| Formula | Space group | Method | Remark | Log moment slope with log volume | Hydrostatic bulk modulus [GPa] |
|---|---|---|---|---|---|
| trigonal TaCo3Ga2 | P-3m1, No. 164 | DFT-r2SCAN | - | 1.39 | 203 |
| hexagonal Cr5N6 | P6_3/mcm, No. 193 | DFT-r2SCAN | - | 3.68 | 252 |
| orthorhombic La6Y5Mg | Immm, No. 71 | DFT-r2SCAN | - | 1.24 | 30.8 |
| 2H-La2Co7 | - | DFT-r2SCAN | - | 0.84 | 108 |
| orthorhombic V5Mn6Ga | Immm, No. 71 | DFT-r2SCAN | - | 1.74 | 83.9 |
| ZnPtRh2O6 | Cmmm | DFT-r2SCAN | - | 0.91 | 210 |
| orthorhombic SrCuMn2Se4 | Cmcm, No. 63 | DFT-r2SCAN | - | 0.24 | 58.9 |
| monoclinic Sr8Ag2N | C2/m, No. 12 | r2SCAN+rVV10 | - | -0.31 | 18.5 |
| tetragonal NbNi8RhAl2 | P4/mmm, No. 123 | DFT-r2SCAN | - | 1.67 | 214 |
| AlRuIrO6 | P-31c | DFT-r2SCAN | - | 1.70 | 246 |
| orthorhombic V3Fe2Pt3 | Immm, No. 71 | DFT-r2SCAN | - | 1.40 | 187 |
| TiPd2Zn3 | P4mm | DFT-r2SCAN | - | 1.19 | 138 |
| orthorhombic BiCoFeO5 | Pbam, No. 55 | r2SCAN+U | - | 0.32 | 159 |
| monoclinic Sc3CoSi3 | C2/m, No. 12 | DFT-r2SCAN | - | 3.79 | 117 |
| tetragonal La3PN5 | I4/mcm, No. 140 | DFT-r2SCAN | - | 0.83 | 137 |
| orthorhombic Zr5Pd3 | Pmmm, No. 47 | DFT-r2SCAN | - | 0.44 | 130 |
| Y5NiSe4 | I4/m | DFT-r2SCAN | - | 10.7 | 67.6 |
| tetragonal Fe3Co4Ga | P4/mmm, No. 123 | DFT-r2SCAN | - | 0.30 | 205 |
| orthorhombic Mn3FeP2 | Pmc2_1, No. 26 | DFT-r2SCAN | - | 1.09 | 135 |
| rhombohedral Ba2Ni2Rh | R-3m, No. 166 | r2SCAN+rVV10 | - | -1.44 | 27.5 |
| orthorhombic YMn2GaC | Cmcm, No. 63 | DFT-r2SCAN | - | 1.35 | 93.2 |
| tetragonal NiPt6Zn | P4/mmm, No. 123 | DFT-r2SCAN | - | 1.49 | 241 |
| orthorhombic NbFeGe | Amm2, No. 38 | DFT-r2SCAN | - | 1.43 | 173 |
| tetragonal Mn2Si | I4/mmm, No. 139 | DFT-r2SCAN | - | 1.59 | 113 |
| Ho8CoIn3 | P63mc | DFT-r2SCAN | 4f moments left out | 5.16 | 56.4 |
| FeCo2Al4 | I4/mmm | DFT-r2SCAN | - | 3.37 | 132 |
| orthorhombic Sc2Zn3Ga | Pmm2, No. 25 | DFT-r2SCAN | - | -0.68 | 86.4 |
| rhombohedral MnSc3Se6 | R3, No. 146 | DFT-r2SCAN | - | 0.57 | 67.0 |
| rhombohedral Zr2MnZn16 | R3m, No. 160 | DFT-r2SCAN | - | 0.69 | 109 |
| perovskite-type DyRh3B | - | DFT-r2SCAN | 4f moments left out | 6.71 | 198 |
| cubic Y3Co4Ga4 | I-43m, No. 217 | DFT-r2SCAN | - | 4.29 | 91.6 |
| orthorhombic Sr6CuGa | Amm2, No. 38 | DFT-r2SCAN | - | -0.15 | 13.2 |